r2SCAN+rVV10 gives MeOH adsorbed on hydroxylated tetragonal SrTiO3(001), SrO-ended, with 3.3 OH that bridge two Sr and 3.3 lattice OH per nm² (non-dissociative adsorption, θ = 0.83 nm⁻²) (remark: the real surface's reconstruction is left out; the surface is metastable, as it has a lower form) a shortest bond length between an O atom of the adsorbate and an Sr atom of the surface of 2.64 angstrom, a shortest H···acceptor distance in an O-H···O hydrogen bond from the adsorbate of 1.67 angstrom, a largest Δr(O–H) upon adsorption of 0.046 angstrom, a largest Δr(C–H) upon adsorption of 0.005 angstrom and a largest Δr(C–O) upon adsorption of 0.000 angstrom.